First-principles data

orthorhombic SrO2C2N2 (space group Fdd2, No. 43) was studied in GGA-PBE, where its formation energy per atom equals -1.14 eV atom⁻¹.

Within r²SCAN+rVV10, tetragonal ordered InSb0.25As0.75 (space group I-42m, No. 121) is found to have a formation energy per atom of -0.31 eV atom⁻¹.

Within vdW-DF-cx, CsCl-type TlBr (space group Pm-3m, No. 221) is found to have a formation energy per atom of -0.82 eV atom⁻¹. As measured, it has a formation enthalpy of -41.27 kcal/mol (298 K).

Within r²SCAN, Fe2Pd4GaSb (space group R-3m) is found to have a formation energy per atom of -0.27 eV atom⁻¹.